Simulation summary

r²SCAN+rVV10 gives Y2SnAs (space group R-3m) a Drude plasma frequency of 3.80 eV, a root mean square (RMS) electron velocity on the Fermi surface of 6.86 ×10⁵ m/s, a ρλ of 23.7 ×10⁻¹⁶ Ω m², a ħω_p,min of 1.99 eV, a ħω_p (max) of 4.43 eV and a resistivity–mean free path product along the best axis of 17.5 ×10⁻¹⁶ Ω m².
r2SCAN meta-GGA predicts that ScHf2Rh4Zn (space group R-3m) has a σ_abs/V for a small spherical nanoparticle in water at λ = 400–700 nm of 15 μm²/μm³ and a σ_abs/V for a small spherical nanoparticle in water at λ = 700–1350 nm of 7.5 μm²/μm³.